DFT results

* diamond-cubic Ge (Fd-3m), B_Ge center, charge -1, no free-carrier scattering: PBEsol (partly with r2SCAN force constants) + T-matrix and Boltzmann transport (remark: the same calculation in r2SCAN missed its lab check on dopants that give free carriers; from a small supercell, whose images affect the defect strongly; the host's gap nearly or wholly closes in this functional) threshold defect concentration (lowering the lattice thermal conductivity at 300 K by 10%) 4e+19 cm⁻³, threshold defect concentration (lowering the lattice thermal conductivity at 300 K by 50%) 7.7e+20 cm⁻³
* elementary step Ru(CH3)F4* + H* → RuF4* + CH4* on Ru(0001): harmonic transition-state theory on optB88-vdW//rev-vdW-DF2 (remark: the same calculation in rev-vdW-DF2 missed its lab check on barriers) log10 of the forward rate constant in s⁻¹ (200 °C, per site at unit coverages) -0.7, log10 of the forward rate constant in s⁻¹ (300 °C, per site at unit coverages) 1.8, log10 of the forward rate constant in s⁻¹ (400 °C, per site at unit coverages) 3.6, log10 of the backward rate constant in s⁻¹ (300 °C, per site at unit coverages) -2.0
* interfacial H at coincident Rh(111)/Ti(0001), one solute atom per 1.00 nm², matched at 16:13 surface cells, rotated by 13.9°, Ti strained by 1.6% and 1.6%: PBEsol (remark: the same calculation in r2SCAN missed its lab check; an idealized interface, with no sites tried inside the Ti; the conductor would break within itself first) Rice-Wang change in the work of separation per solute atom (negative if embrittling) (solute on the Rh fracture surface) 0.07 eV
* CuS2 (Pnnm): TASK (remark: not checked against measurements) product ρλ of resistivity and mean free path (constant mean free path, along a) 9.52 ×10⁻¹⁶ Ω m², product ρλ of resistivity and mean free path (constant mean free path, along b) 15.1 ×10⁻¹⁶ Ω m², product ρλ of resistivity and mean free path (constant mean free path, along c) 13.6 ×10⁻¹⁶ Ω m², product ρλ of resistivity and mean free path (constant mean free path, averaged over directions) 12.2 ×10⁻¹⁶ Ω m²
* disordered RuO2/Ru(0001) with 3.8 OH nm⁻², a stand-in for ruthenium's native oxide, HfCl4 adsorbed, 1.57 nm² cell: rev-vdW-DF2//r2SCAN+rVV10 (remark: not checked against measurements; includes a change of the surface's moments; its electronic state is in doubt; one patch of a glass that a learned potential made) molecular adsorption energy (negative if bound) -1.64 eV
* second transition state in the aqueous cleavage of the Si-O bond of Si(CH3)3-OSi(CH3)2(OSi(CH3)3) by OH⁻, 3 further explicit waters, etchant at 1 mol/L, associative path; at this point: Si-O breaks: ωB97M-V/SMD//B3LYP-D4 Si-O Wiberg bond order (bond to the leaving group) 0.18, intrinsic atomic orbital charge on the central Si 1.53 e, intrinsic atomic orbital charge on the leaving O -1.03 e
* gas-phase dissociative ionization e⁻ + GeCl4(PMe3) → GeCl4 + PMe3⁺ + 2 e⁻: PBE0-D3(BJ)//ωB97X-D3(BJ) (remark: not checked against measurements) thermochemical threshold energy at 0 K 8.10 eV
* fluorinated β-Ga2O3(010) with 11.6×10¹⁴ F/cm², ligand transfer F* + SnCl4 → Cl* + SnFCl3, which hands Cl to a top Ga atom (originally bonded to 3 F and 2 O), 1.37 nm² cell: HSE06-D3(BJ)//r2SCAN+rVV10 (remark: r2SCAN+rVV10 missed its lab check on barriers; a higher saddle may lie on the way; a lower path may exist; the barrier may be largely the molecule's release from another site; the surface is metastable, as it has a lower form) activation barrier (from the adsorbed state) 0.59 eV, transition-state energy (relative to the separated reactants) -0.74 eV, reverse barrier (from the adsorbed products) 0.73 eV, overall barrier (largest rise from any state to a later one, desorption included) 1.37 eV
* clean InP(001)-(2×4) in the mixed-dimer model, neutral Te atom on P's site, 2.77 nm² cell: HSE06-D3(BJ)//r2SCAN+rVV10 (remark: r2SCAN+rVV10 missed its lab check) segregation energy from the seventh atomic layer to the top atomic layer (negative if favourable) -1.20 eV, segregation energy from the seventh atomic layer to the third atomic layer (negative if favourable) -0.63 eV, segregation energy from the seventh atomic layer to the fifth atomic layer (negative if favourable) -0.20 eV
* C substituted for one Ta atom 0.9 Å beneath the N-terminated (10-11) surface of ε-TaN, C relaxes off the site: BEEF-vdW on rescaled rev-vdW-DF2 geometries (remark: the same calculation in rev-vdW-DF2 missed its lab check on pure metals; a host atom moved far off its site) substitution energy (C taken from gaseous CH4 minus 2 H2, Ta returned to solid Ta) 3.93 eV, segregation energy (from the like site 3.3 Å deep, negative if this site is favored) -2.48 eV
* gas-phase reaction CoCp(CO) + Si(OH)(CH3)(OSiH3)2 → CoH(OSi(CH3)(OSiH3)2)Cp(CO), second reactant: a molecular model of a silanol beside a methyl; surface modeled: a low-k organosilicate: transition-state theory with Eckart tunneling on PW6B95-D3(BJ)//ωB97X-D3(BJ) (remark: not checked against measurements; needs a change of spin, so may be far slower) log10 of the rate constant in cm³ molecule⁻¹ s⁻¹ (100 °C, singlet path, high-pressure limit) -29.6, log10 of the rate constant in cm³ molecule⁻¹ s⁻¹ (200 °C, singlet path, high-pressure limit) -27.2, log10 of the rate constant in cm³ molecule⁻¹ s⁻¹ (300 °C, singlet path, high-pressure limit) -25.6, log10 of the rate constant in cm³ molecule⁻¹ s⁻¹ (400 °C, singlet path, high-pressure limit) -24.4
* free-standing (100) slab of tetragonal (P42/nmc) HfO2 with 8 cation layers, indexed on a 3.6 × 3.6 × 5.2 Å cell, with 1 H2O taken up on each face per 37 Å² cell: one-shot HSE06 on r2SCAN+rVV10 orbitals and geometries (remark: not checked against measurements; it may have no barrier to the lower form; sensitive to the arrangement of H; only metastable; the k-mesh can miss a band edge) electron affinity (from the bulk band edge, face with the higher vacuum level) 2.25 eV, electron affinity (from the bulk band edge, face with the lower vacuum level) 1.14 eV